Simulation summary

crystal	space group	functional	result
orthorhombic ordered Hf0.5Zr0.5Cl4	Pma2, orthorhombic	DFT (PBE)	net spin moment 0.00 μB/atom
orthorhombic AsHSi	Pna2_1, orthorhombic	DFT (r2SCAN)	density ρ 3.53 g cm⁻³; cohesive energy 3.19 eV per atom
triclinic B2H14N2Zn2	P1, triclinic	DFT (PBE)	net spin moment 0.00 μB/atom
tetragonal AsLiNiRh	P4/nmm, tetragonal	DFT (r2SCAN)	net spin moment 0.00 μB/atom